Simulation summary

Formula; Space group; System; Method; Remark; net magnetization [μ_B/atom]
CaMgV4O10; No. 38; -; r2SCAN+D3(BJ); -; 0.25
BaCuF6; No. 166; -; HSE06 hybrid DFT; -; 0.12
RhNi3; Pmmn; -; GGA-PBEsol; -; 0.74
TaMn4Al3(110) surface; No. 123; film thickness 10.6 Å; GGA-PBEsol; -; 0.89
RbCrVCl6; -; (11-20)-oriented slab, thickness ≈ 9 Å, F substituted for the outermost Cl; r2SCAN meta-GGA; -; 0.67
UAu2(10-10) surface; No. 191; film thickness 4.1 Å; PBEsol+SOC; "not the ground state; doubtful: differences from other cells or methods may come from unequal k-meshes, smearings or other settings"; 1.15
CrAsSe(001) surface; No. 198; film thickness 9.0 Å; r2SCAN meta-GGA; -; 1.00
MgNi5; -; (010) film, about 11 Å thick, with Pd for the outermost Ni; GGA-PBEsol; -; 0.25
CrRuIrGa; -; (110)-oriented slab, thickness ≈ 10 Å, Mo substituted for the outermost Cr; HSE06 hybrid DFT; -; 0.39
MnFe5PtCo; Amm2; -; BEEF-vdW; -; 2.33
Sc3FeC4(010) surface; No. 71; film thickness 8.6 Å; r2SCAN meta-GGA; -; 0.36
Hf2CrRh(110) surface; No. 123; film thickness 9.0 Å; HISS; -; 0.66